Calculated properties

## CaP₃, film with its surfaces parallel to the (110) planes, about 11 Å thick, with Sb for the outermost P
r2SCAN meta-GGA results
average DOS within approximately ±0.2 eV of the Fermi level: 0.463 states/eV per atom

## CuZrP₂ (#129), Au substituting for Cu, 1 in 8
DFT (PBEsol) results
average DOS within approximately ±0.4 eV of the Fermi level: 0.294 states/eV per atom

## NiAl₃ (#62), Pb substituting for Al (3-fold site), 1 in 24
r2SCAN meta-GGA results
average DOS within approximately ±0.4 eV of the Fermi level: 0.268 states/eV per atom

## α-NbPd₃, Sc substituting for Pd (site 1 of 2), 1 in 27
DFT (PBEsol) results
ΔE_sub: 0.28 eV

## Zr₂CoGa (#11), (110) surface, 9.1 Å film
DFT-LDA results
work function Φ: 4.72 eV

## Au₂Ag₇Ga₂ (#12)
DFT (PBEsol) results
B_0: 116 GPa

## Hf₃Ge₂ (#127), (101) surface, 9.7 Å film
optB88-vdW results
average DOS within approximately ±0.2 eV of the Fermi level: 0.802 states/eV per atom

## SrCu (#62), neutral missing Sr atom (site 2 of 2), 32-atom cell, Sr-rich
r2SCAN meta-GGA results
formation energy E_f: 1.84 eV

## FeCoNi, (001) film, about 11 Å thick (on the ordered crystal's own axes), with Cu for the outermost Fe
r2SCAN meta-GGA results
total magnetic moment per atom: 1.44 μB/atom

## Rb₂NiBr₅ (#107)
r2SCAN meta-GGA results
heat of formation: -1.36 eV per atom

## Ta₂Nb₄As₃P₃ (#1)
DFT (PBEsol) results
remark: doubtful: it relaxed to a cell whose proportions differ from the given one's by over 8%
average DOS within approximately ±0.4 eV of the Fermi level: 0.234 states/eV per atom

## Cs₂NaTlF₆ (#225), neutral interstitial Na, 40-atom cell, from the pure elements
r2SCAN+D3(BJ)-ATM results
formation energy E_f: -0.04 eV